Calculated properties

| crystal | space group | case | method | shortest Cu–S bond length, q = 0 [Å] | off-center distance of the Cu dopant, charge state 0 [Å] | shortest Cu–S bond length, q = -1 [Å] | off-center distance of the Cu dopant, charge state -1 [Å] | shortest Cu–S bond length, q = -2 [Å] | off-center distance of the Cu dopant, charge state -2 [Å] |
|---|---|---|---|---|---|---|---|---|---|
| 1T-HfS2 | #164 | Cu incorporated on the Hf sublattice | DD-RSH-CAM | 2.36 | 0.26 | 2.46 | 0.00 | 2.45 | 0.01 |